Simulation summary

(001)-oriented polar orthorhombic Hf0.5Zr0.5O2 (space group Pca2_1) between short-circuited (110)-oriented molybdenum electrodes, 8 cation planes thick, ordered alloy, bcc Mo strained to fit the film, abrupt single-domain model, polarization counted from cubic fluorite, polarized from bottom to top, with one added O atom between cation planes 1 and 2 from the bottom, one per 79 Å², neutral cell
functional: r²SCAN+rVV10
remark: not checked against measurements; the defect may be spread over several sites
distance from the added O to the nearest Zr (after relaxation): 2.19 Å
distance from the added O to the nearest O (after relaxation): 2.34 Å
distance from the added O to the nearest Hf (after relaxation): 2.03 Å